Computed values

- AlGaN2 (space group R-3m), in the unit cell of ScGaN2: HSE06 calculated band gap 2.32 eV